{"compound": "gaseous Ni(O2CH)", "system": "name: (formato)nickel", "method": "ωB97M-V//ωB97X-D3(BJ)", "Ni 3d weight in the hole orbital created by vertical ionization [%]": 86, "Ni 4s weight in the hole orbital created by vertical ionization [%]": 12, "r_rms of the orbital vacated on vertical ionisation [Å]": 0.9}
{"compound": "gaseous Ni(CO)3(SMe2)", "system": "name: tricarbonyl(dimethyl sulfide)nickel", "method": "ωB97M-V//ωB97X-D3(BJ)", "Ni 3d weight in the hole orbital created by vertical ionization [%]": 69, "C 2p weight in the hole orbital created by vertical ionization [%]": 10, "S 3p weight in the hole orbital created by vertical ionization [%]": 8, "O 2p weight in the hole orbital created by vertical ionization [%]": 6, "r_rms of the orbital vacated on vertical ionisation [Å]": 1.4}
{"compound": "gaseous NiF3", "system": "name: nickel trifluoride", "method": "ωB97M-V//ωB97X-D3(BJ)", "remark": "not a one-electron transition, so may not be a spectrum's first strong band", "Ni 3d weight in the hole orbital created by vertical ionization [%]": 51, "F 2p weight in the hole orbital created by vertical ionization [%]": 49, "r_rms of the orbital vacated on vertical ionisation [Å]": 1.3}
{"compound": "gaseous NiCp", "system": "name: (cyclopentadienyl)nickel", "method": "ωB97M-V//ωB97X-D3(BJ)", "Ni 3d weight in the hole orbital created by vertical ionization [%]": 64, "C 2p weight in the hole orbital created by vertical ionization [%]": 32, "r_rms of the orbital vacated on vertical ionisation [Å]": 1.4}